## SnGe7Si4 in P1
GFN1-xTB (tight binding) results
volume: 23.9 Å³/atom

## Al2In2PAsSb2 in Cm
r2SCAN results
volume: 28.0 Å³/atom

## Ag2InBSe4 in I-4
PET-OMAD-S (machine-learned potential) results
volume: 22.8 Å³/atom

## intermetallic Ti4Fe in I4/m, under biaxial strain of -0.8% in the (001) plane
EAM (force field) results
volume: 16.1 Å³/atom

## magnesium nickel arsenide MgNi2As2 in Fmmm
HSE12 results
volume: 15.1 Å³/atom

## intermetallic KNaCd2Bi2 in P4mm
HSE06 results
volume: 32.2 Å³/atom

## cobalt nickel zinc nitride Co2NiZnN in P4/mmm
HSE06 results
volume: 10.9 Å³/atom

## CsCaAt3 in P63/mmc
PBEsol results
volume: 47.5 Å³/atom